{"formula": "In23CmAs8Se24", "sg": "Cm", "xc": "r2SCAN+rVV10", "cell volume per atom [A^3/atom]": 29.4}
{"formula": "CaCoSi", "sg": "P4/nmm", "xc": "a learned potential, on slabs that it relaxed and DFT didn't", "area-weighted surface energy of the Wulff shape (MLIP-relaxed slabs, no DFT relaxation) [J m⁻²]": 1.00, "Wulff area fraction of the main facet family from slabs relaxed with a machine-learning potential but not with DFT [%]": 48, "flatness of the equilibrium crystal shape from slabs relaxed with a machine-learning potential rather than DFT": 2.26, "elongation of the Wulff construction from slabs optimized with a machine learning interatomic potential but not with DFT": 1, "sphericity of the equilibrium crystal shape from slabs relaxed with a machine-learning potential rather than DFT": 0.83}
{"formula": "Ge2TeSe3", "sg": "C2", "xc": "r2SCAN+rVV10", "incompressibility [GPa]": 21}
{"formula": "Mg2GaPN4", "sg": "Pmn2_1", "xc": "r2SCAN+rVV10", "calculated bandgap [eV]": 3.13}
{"formula": "NaLi4Mg4Zn5BeAl5Te20", "sg": "I-4", "xc": "DFT (r2SCAN)", "mass density [g/cc]": 4.35, "energy above the convex hull of competing phases [meV/atom]": 24, "cohesive energy per atom [eV/atom]": 3.00}
{"formula": "cubic La2O3", "sg": "Ia-3", "observed": "density = 5.898 g/cm³ (cubic); La2O3 (P-3m1): cohesive energy = 7.0141 eV per atom (0 K)", "xc": "DFT (r2SCAN)", "mass density [g/cc]": 5.88, "energy above the convex hull of competing phases [meV/atom]": -443, "cohesive energy per atom [eV/atom]": 6.96}
{"formula": "Pd4Be3Si", "sg": "Fd-3m", "xc": "DFT (r2SCAN)", "ΔH_f [eV/atom]": -0.51}
{"formula": "SrLu2Se4", "sg": "Pnma", "observed": "density = 6.74 g/cm³ (CaFe2O4 type, X-ray density)", "xc": "r2SCAN+rVV10", "mass density [g/cc]": 6.80, "energy above the convex hull of competing phases [meV/atom]": -36, "cohesive energy per atom [eV/atom]": 5.35}